Mg2 Te5 Zn3(100) surface [I-4m2], d_slab = 8.8 Å by HSE06 → specific surface energy 0.29 J m-2
Ag2SiSeTe2 [Cmc21], (010) surface, 3.7 Å film by GGA-PBEsol → theoretical smallest valence-to-conduction band gap at the same k-point 1.620 eV
Ag1 As2(001) surface [P2_1/c], d_slab = 11.6 Å by HSE06 → IP 5.03 eV
Mo3 S3 Se5 Ta1 [P3m1], neutral point defect Mo_{Se} (site 2 of 5), supercell size: 36 atoms by r2SCAN+rVV10 → DOS within ~0.4 eV of E_F 0.338 states/eV per atom
As2 S1 Sc6(010) surface [C2/m], d_slab = 3.7 Å by PET-OMAD-S (machine-learned potential) → specific surface energy 1.28 J m-2
Al1 La2 Pt1 [R3m], point defect Ga_{Al}, 1 in every 8 substituted by r2SCAN+SOC → DOS within ~0.4 eV of E_F 0.707 states/eV per atom
O4 V1 W1 [P-42_1m], point defect Nb_{W}, 12.5% Nb-doped by HSE06 → maximum atom-resolved spin moment 1.853 Bohr magnetons
S4 Se1 Zn5 [I-4m2] by Stillinger-Weber (force field) → V/N 20.4 Å^3/atom
Cd2Zn3Te5 [Cm], neutral H interstitial, 30-atom cell, from the pure elements by r²SCAN → ΔE_f 2.03 eV
Ag2 Mg6 Pt1(10-11) surface [P-3m1], d_slab = 3.7 Å by WC → work function 2.79 eV
Al3 Ga1 La2 Y2 [P-4m2] by MGGAC → DOS within ~0.4 eV of E_F 0.339 states/eV per atom
Hf3 S1 Se9 Zr2 [P3m1], point defect Sb_{Se} (site 1 of 9), 1 in every 36 substituted by optPBE-vdW (remark: doubtful: the moment doesn't fit the electron count, so bands are partly filled on this k-mesh) → net spin magnetic moment per cell 0.569 Bohr magnetons, maximum atom-resolved spin moment 0.111 Bohr magnetons
SnGe11 [R3], Sb substituting for Sn, 1 in 4 by r²SCAN (remark: doubtful) → energy of substitution 0.60 eV
Al2 Mg1 Si2 Sr1 [P-3m1] by PET-MAD-S 1.6 (machine-learned potential) → heat of formation -0.20 eV/atom
Al5 Co1 Cu2 Ru2 [P4mm], point defect Ni_{Co}, 1 in every 4 substituted by r²SCAN → unit cell dimension a 2.973 Å, c-axis length 14.51 Å, average distance from the dopant site to its 14 nearest neighbors 2.699 Å, relative change in volume per atom 0.221 %
Al5 Nb1 Ti2(100) surface [I4/mmm], d_slab = 9.8 Å by HSE06 → work function 4.23 eV